{"formula": "IrCuAl6", "sg": "P-6m2", "case": "at 7.5 GPa", "xc": "PBEsol", "V/N [Å³/atom]": 14}
{"formula": "tetragonal LaMnGa2", "sg": "P4/mmm, tetragonal", "case": "-2.4% biaxial strain in the (001) plane", "xc": "PBEsol", "calculated bandgap energy [eV]": 0.0}
{"formula": "AsI3", "case": "sheet, +2% biaxial strain in its plane", "xc": "WC", "electron affinity χ [eV]": 4.0}
{"formula": "trigonal RuMo", "sg": "P3m1, trigonal", "case": "on the lattice of RuNi", "xc": "PBEsol", "mean density of states in a window of roughly ±0.2 eV centred on EF [states/eV per atom]": 0.876}
{"formula": "orthorhombic PdNi4Si10", "sg": "Immm, orthorhombic", "xc": "PBE", "formation enthalpy [eV per atom]": -0.3}
{"formula": "wurtzite GaBi", "xc": "revPBE", "V/N [Å³/atom]": 35}
{"formula": "1T-HfS2", "case": "-1.5% biaxial strain in the (0001) plane, other dimensions held", "xc": "PBE0", "calculated Eg (direct) [eV]": 3.289}
{"formula": "rhombohedral Li2AuPtCd4", "sg": "R3m, rhombohedral", "xc": "PET-OMAD-S (machine-learned potential)", "V/N [Å³/atom]": 17}
{"formula": "Pb2ZrTiO6", "sg": "I4/m", "xc": "PBEsol", "formation enthalpy [eV per atom]": -2.4}
{"formula": "orthorhombic ZrTaTi2Si4", "sg": "Pmmm, orthorhombic", "case": "-3.6% biaxial strain in the (100) plane", "xc": "BLYP", "calculated bandgap energy [eV]": 0.0}
{"formula": "cubic MoSi", "sg": "P2_13, cubic", "xc": "PET-OMat-S (machine-learned potential)", "V/N [Å³/atom]": 14}
{"formula": "monoclinic MgInTe2I", "sg": "P2/m, monoclinic", "case": "on the lattice of MgInSe2I", "xc": "PBEsol", "average nearest-neighbor distance [Å]": 2.747, "Te-site bond length averaged over the 3 nearest neighbours [Å]": 2.765}
{"formula": "rhombohedral ZnSiN2", "sg": "R3m, rhombohedral", "case": "+1.5% biaxial strain in the (0001) plane", "xc": "PBEsol", "energy relative to the unstrained structure [meV atom⁻¹]": 5.394, "half-trace of the in-plane stress tensor (compression negative) [GPa]": 5.881}
{"formula": "orthorhombic BiF3", "xc": "HSE06@PBE", "calculated Eg (direct) [eV]": 5.974}
{"formula": "Na2H6SnS6", "case": "2D slab", "xc": "PBEsol", "out-of-plane distance between the outermost atoms [Å]": 4.752, "length of lattice vector a [Å]": 7.266, "average distance from the S site to its first coordination shell [Å]": 1.357}
{"formula": "monoclinic Ta4Nb4As3P5", "sg": "Pm, monoclinic", "case": "+0.8% uniaxial strain along [100]", "xc": "PBE", "length of lattice vector a [Å]": 6.841, "length of lattice vector b [Å]": 3.377, "c [Å]": 11.51, "mass density [g cm⁻³]": 9.209, "average nearest-neighbor distance [Å]": 2.553, "shortest Ta nearest-neighbour distance [Å]": 2.518}
{"formula": "Cd4SeTe3", "sg": "P3m1", "xc": "PET-OMAD-S (machine-learned potential)", "formation enthalpy [eV per atom]": -0.4}
{"formula": "cubic Rb2TaNbO6", "sg": "Fm-3m, cubic", "xc": "PBE", "mass density [g cm⁻³]": 6.662, "average nearest-neighbor distance [Å]": 2.203, "length of lattice vector a [Å]": 8.139, "Rb-site bond length averaged over the 12 nearest neighbours [Å]": 2.878}
{"formula": "trigonal TaSi2CGe2", "sg": "P3m1, trigonal", "case": "at 12 GPa", "xc": "PBEsol", "remark": "doubtful: the cells may differ in a second way, such as a distortion that only some of them made, so their differences needn't come from the stated change", "mean density of states in a window of roughly ±0.2 eV centred on EF [states/eV per atom]": 0.309}
{"formula": "rhombohedral Li2MnCo3O8", "sg": "R3m, rhombohedral", "xc": "PET-OMat-S (machine-learned potential)", "remark": "without LO-TO splitting", "top zone-centre optical mode [cm⁻¹]": 635}
{"formula": "orthorhombic KLaZr2O6", "sg": "Pmm2, orthorhombic", "xc": "PBE+U", "remark": "doubtful", "hole effective mass mh* harmonically averaged over directions [m_e]": 2.056}
{"formula": "monoclinic Pt3PdGeSi3", "sg": "Pm, monoclinic", "xc": "r2SCAN", "length of lattice vector a [Å]": 5.651, "length of lattice vector b [Å]": 3.598, "c [Å]": 6.046, "mass density [g cm⁻³]": 11.46, "average nearest-neighbor distance [Å]": 2.429, "cell angle beta (conventional cell) [degrees]": 90.38}
{"formula": "Al2TeSe", "case": "2D slab", "xc": "PBEsol+D3(BJ)", "ionization potential (IP) [eV]": 5.6}
{"formula": "orthorhombic Lu2TaNbO8", "sg": "Immm, orthorhombic", "xc": "r2SCAN", "formation enthalpy [eV per atom]": -3.4}
{"formula": "hexagonal Zr3Mn3Sn2", "sg": "P-6m2, hexagonal", "xc": "PBE", "net spin moment [μB/atom]": 1.2}
{"formula": "Sr2ZrTiO6", "sg": "I4/m", "case": "+0.75% biaxial strain in the (100) plane", "xc": "PBEsol", "c [Å]": 8.145, "mass density [g cm⁻³]": 5.290, "average nearest-neighbor distance [Å]": 2.105, "shortest Zr nearest-neighbour distance [Å]": 2.080, "d_max from Zr to its first coordination shell [Å]": 2.091, "out-of-plane strain ε⊥ for the (100) orientation [%]": -0.556}
{"formula": "WMo2S4TeSe", "case": "2D slab", "xc": "revPBE", "remark": "doubtful", "ionization potential (IP) [eV]": 5.1}
{"formula": "rhombohedral Ta3Nb3Pb2", "sg": "R32, rhombohedral", "xc": "WC", "calculated bandgap energy [eV]": 0.0}
{"formula": "WReS3Te", "case": "2D slab", "xc": "WC", "remark": "doubtful", "work function [eV]": 4.2}
{"formula": "L12 Pd3Pt", "sg": "Pm-3m, cubic", "xc": "WC", "mean density of states in a window of roughly ±0.2 eV centred on EF [states/eV per atom]": 1.993, "average vF [10⁵ m/s]": 2.663}
{"formula": "trigonal Al4TeSeS2", "sg": "P3m1, trigonal", "xc": "rVV10", "conduction-band effective mass [m_e]": 0.62}
{"formula": "orthorhombic Co3PtSi8", "sg": "Cmmm, orthorhombic", "case": "at 4 GPa", "xc": "PW91", "calculated bandgap energy [eV]": 0.0}